First-principles data

r2SCAN+rVV10 run on borosilicate glass with four B to 15 Si (modelled as Si30B8O72), one CO2 molecule, at one cell's lowest site, centred 2.8 Å from the nearest atom of the undisturbed glass, closest contact C to O 2.84 Å, at rest (remark: the glass is a bond-switching model) finished: overall charge on the molecule by Bader partitioning = -0.03 e, maximum intramolecular bond distance = 1.172 angstrom, greatest distance moved by any atom of the glass = 0.09 angstrom, glass strain energy = 0.02 eV